{"formula": "hexagonal Ba4Ta2O9", "sg": "P63/m", "case": "F interstitial", "xc": "r²SCAN", "remark": "with the framework broken", "binding energy of a single interstitial F atom [eV]": 1.89}
{"formula": "rhombohedral Ti3N2", "sg": "R-3c", "case": "F interstitial", "xc": "r²SCAN", "binding energy of a single interstitial F atom [eV]": 2.90, "partial atomic volume of a single added F atom [Å³]": 4.1, "change in total cell magnetisation on addition of one fluorine atom [Bohr magnetons]": 0.00}
{"formula": "CrP2", "sg": "C2/m", "case": "interstitial F", "xc": "r²SCAN", "remark": "in a cell of 18 atoms", "binding energy of a single interstitial F atom [eV]": -0.24, "partial atomic volume of a single added F atom [Å³]": 21.6}
{"formula": "hexagonal IrB", "sg": "P-6m2", "case": "F interstitial", "xc": "r²SCAN", "remark": "with the framework broken", "binding energy of a single interstitial F atom [eV]": -1.21}
{"formula": "trigonal Zn5Te4Se", "sg": "P3m1", "case": "F interstitial", "xc": "r2SCAN+rVV10", "remark": "may include the filling of a band", "binding energy of a single interstitial F atom [eV]": 1.90}
{"formula": "tetragonal CoNiSi4", "sg": "P4/mmm", "case": "F interstitial", "xc": "r²SCAN", "remark": "with the framework broken", "binding energy of a single interstitial F atom [eV]": -0.32}
{"formula": "tetragonal BiIn3Te4", "sg": "I4/mmm", "case": "F interstitial", "xc": "r2SCAN+rVV10", "binding energy of a single interstitial F atom [eV]": 2.54, "partial atomic volume of a single added F atom [Å³]": 7.3, "change in total cell magnetisation on addition of one fluorine atom [Bohr magnetons]": 0.00}
{"formula": "monoclinic Ge2SbTe4", "sg": "C2/m", "case": "F interstitial", "xc": "r2SCAN+rVV10", "remark": "with the framework broken", "binding energy of a single interstitial F atom [eV]": 2.64}
{"formula": "rhombohedral Ba4HfO6", "sg": "R-3c", "case": "F interstitial", "xc": "r²SCAN", "binding energy of a single interstitial F atom [eV]": 2.27, "partial atomic volume of a single added F atom [Å³]": 14.1, "change in total cell magnetisation on addition of one fluorine atom [Bohr magnetons]": 1}
{"formula": "rhombohedral YZrN2", "sg": "R-3m", "case": "F interstitial", "xc": "r²SCAN", "binding energy of a single interstitial F atom [eV]": 1.93, "partial atomic volume of a single added F atom [Å³]": 11.2, "change in total cell magnetisation on addition of one fluorine atom [Bohr magnetons]": 0.00}
{"formula": "tetragonal BaZnBiAs", "sg": "I4/mmm", "case": "F interstitial", "xc": "r2SCAN+rVV10", "binding energy of a single interstitial F atom [eV]": 3.51, "partial atomic volume of a single added F atom [Å³]": 15.7, "change in total cell magnetisation on addition of one fluorine atom [Bohr magnetons]": 0.00}
{"formula": "tetragonal Hf2Zr2O", "sg": "P4/mmm", "case": "F interstitial", "xc": "r²SCAN", "binding energy of a single interstitial F atom [eV]": 3.63, "partial atomic volume of a single added F atom [Å³]": 4.3, "change in total cell magnetisation on addition of one fluorine atom [Bohr magnetons]": 0.00}